CaBi$_{2}$ in Cmcm, No. 63, face: (0 1 0), rich: Bi; r²SCAN+rVV10; γ_(010) (most stable termination, Bi-rich limit): 0.54 J m-2
Ga$_{2}$AlN$_{3}$ in Imm2, No. 44; r²SCAN+rVV10; shear elastic modulus: 118 GPa; Young's modulus: 297 GPa
spinel ZnGa2O4 in Fd-3m; r²SCAN+U, scaled to measurement; photoluminescence (PL) emission energy of divalent manganese from r2SCAN with a Hubbard U correction: 2.47 eV
CuAg$_{5}$ in P4/mmm, No. 123, (001) surface; the study of adsorption in HSE06 (starting from r²SCAN's structures) (remark: on one of two sides that nearly tie); ΔE$_{ads}$(COOH) at the HSE06 level: 0.17 eV; HSE06 adsorption energy difference (COOH minus HCOO): 0.92 eV; ΔE$_{ads}$(HCOO) at the HSE06 level: -0.75 eV
BiSbTe$_{3}$ in P2/m, No. 10, neutral vacancy on the Sb sublattice, Sb-rich; r²SCAN+rVV10; defect formation energy: 1.19 eV
Fe$_{5}$Ge in C2/m, No. 12; r2SCAN meta-GGA; largest local moment: 2.73 μ_B; μ$_{0M}$: 2.07 T; spin polarization ratio at the Fermi energy (absolute value): 23 %; lowest energy among non-FM spin configurations, referenced to FM: 130 meV per magnetic atom
Hf$_{7}$TiO$_{16}$ in P2, No. 3; r2SCAN meta-GGA; shear elastic modulus: 81 GPa; Young's modulus: 213 GPa
LiGa in Fd$\bar{3}$m, No. 227; r²SCAN+rVV10; magnetization M: 0.00 μB per atom
HoNiAl$_{4}$ in Cmcm, No. 63, (010) surface; r2SCAN meta-GGA; r2SCAN molecular adsorption energy of H$_{2}$S: -0.87 eV
TlThN in P4/nmm, No. 129, (101) surface; r2SCAN meta-GGA; electron work function: 3.30 eV
Cd4BeSe5 in I-4; HSEsol; theoretical band gap E$_{g}$: 1.90 eV
Zr$_{5}$C$_{3}$N$_{2}$ in R$\bar{3}$m, No. 166, B at an interstitial site; r2SCAN meta-GGA; binding energy of a single interstitial B atom: -3.06 eV; volume change on inserting one B atom: 6.4 Å3; net cell magnetic moment change ΔM for one added B atom: 0.00 μ_B